Within PBE, monoclinic Na2CO3 is found to have a mean electron mass of 0.61 m_e.
O5 Ta2 [#59] ((100)-plane biaxial strain: +3%) was studied in PW91 (remark: doubtful), where its mean electron mass equals 0.67 m_e.
Within r2SCAN, Cu2 S1 [#224] is found to have a mean electron mass of 0.23 m_e.
Within GFN1-xTB (tight binding), Nb1 Re1 Se8 W2 [#25] (remark: doubtful: it relaxed to a cell whose proportions differ from the given one's by over 8%) is found to have a mean electron mass of 1.51 m_e.
Zr2RhAuSn2 [R3m] was studied in PW91, where its mean electron mass equals 0.99 m_e.
Within LDA, ordered Ti0.5Hf0.5O2 [#65] ((001)-plane biaxial strain: +0.8%) is found to have a mean electron mass of 0.90 m_e.
Al2 O6 Sr1 Zr1 [#121] was studied in mBJ, where its mean electron mass equals 1.50 m_e.
C1 Si9 [#82] was studied in GFN1-xTB (tight binding) (remark: doubtful), where its mean electron mass equals 0.42 m_e.